Calculated properties

CrSn2 (Fddd)
functional: r²SCAN
remark: not the ground state
density of states within about 0.4 eV of the Fermi level: 0.578 states/eV per atom
spin polarisation near the Fermi level: -0.93 %
largest spin moment on one atom: 3.244 μB

HfGeSi$_{4}$N$_{8}$ (#6), -1.2% isotropic strain within the (001) plane
functional: GGA-PBE
remark: doubtful
hole mass (harmonic mean over directions): 1.362 m_e

BeAl2O4 (Pnma), +3.38% shear strain between [001] and [100]
functional: HSE06@PBE
calculated band gap: 7.93 eV
measured: unstrained BeAl2O4 (chrysoberyl, Pnma): band gap 9.0 eV (single crystal)

Hg$_{4}$PbS$_{5}$ (#44)
functional: LDA
mean electron mass: 0.37 m_e

Cd$_{4}$YAsO$_{4}$ (#123)
functional: SevenNet-l3i5 (machine-learned potential)
bulk modulus: 81 GPa

PbC$_{5}$ (#156)
functional: GGA-PBEsol
energy of formation: 1.36 eV/atom

In$_{4}$Se$_{3}$S (#156)
functional: PBE+D3(BJ)
bulk modulus: 28 GPa

Be$_{4}$Se$_{3}$S$_{5}$ (#1)
functional: LDA
mean electron mass: 0.41 m_e

NiCoRuSi$_{6}$ (#107), under 4.5 GPa pressure
functional: GGA-PBEsol
density of states within about 0.2 eV of the Fermi level: 0.343 states/eV per atom

GeSi$_{5}$N$_{8}$ (#6), -1.5% isotropic strain within the (001) plane
functional: PET-OMat-S (machine-learned potential)
energy relative to the unstrained cell: 6.747 meV/atom
mean in-plane stress, positive in tension: -6.689 GPa

MgO2 (P42/mnm)
functional: PET-OMat-S (machine-learned potential)
energy relative to the R-3m structure: 566.8 meV/atom

Pb3C2Ge (P3m1)
functional: PET-OMat-S (machine-learned potential)
lowest optical phonon at the zone centre (negative if imaginary): 11.92 cm⁻¹

zinc tin nitride (#156)
functional: GGA-PBE
remark: without LO-TO splitting
top optical phonon: 597 cm-1

nickel(II) iodide, 2D form
functional: GGA-PBE
largest spin moment on one atom: 1.288 μB

Zn$_{2}$HgCdTe$_{4}$ (#8)
functional: Stillinger-Weber (force field)
shear modulus (Hill average): 18.60 GPa
Young's modulus (Hill average): 49.39 GPa

GeHf$_{3}$O$_{8}$ (#65)
functional: rev-vdW-DF2
mean electron mass: 0.55 m_e

Al$_{2}$SeS (#160)
functional: PET-OMAD-S+D3(BJ) (machine-learned potential)
lowest optical phonon at the zone centre (negative if imaginary): 72.38 cm⁻¹

Ti$_{3}$NbSi$_{4}$ (#47)
functional: GGA-PBE
lattice constant a: 3.585 Å
lattice constant b: 4.405 Å
lattice constant c: 7.582 Å
density: 4.838 g/cm³
mean distance to the nearest neighbour: 2.601 Å
shortest distance from Si to its first shell of neighbours: 2.583 Å

TiHfGe$_{2}$ (#51), +3% isotropic strain within the (001) plane
functional: LDA (VWN)
density of states within about 0.2 eV of the Fermi level: 0.484 states/eV per atom

ZrHfC$_{2}$ (#166), +2.4% isotropic strain within the (11-20) plane
functional: rVV10
density of states within about 0.2 eV of the Fermi level: 0.148 states/eV per atom

γ-copper iodide, under 8 GPa pressure
functional: HSE
calculated smallest direct gap: 3.019 eV
measured: CuI (sphalerite, F-43m) at ambient pressure: band gap 3.06 eV (298 K)

Mo$_{4}$Se$_{4}$TeS$_{3}$ (#8), +3% uniaxial deformation along [100]
functional: PBE0
calculated smallest direct gap: 2.268 eV

ZnGaS2Cl (P2/m)
functional: GGA-PBE
mean electron mass: 0.19 m_e

ZnMgO$_{2}$ (#156), ordered P3m1 structure with 25% unlike-atom pairs
functional: rigid-ion Morse (force field)
volume: 11.8 Å³/atom